Computed values

skutterudite IrAs3 by Boltzmann equation in r²SCAN → mean lattice thermal conductivity in r2SCAN at 300 K 24.7 W/(m K); vs observed: thermal conductivity 9 W/(m K) (skutterudite, 300 K)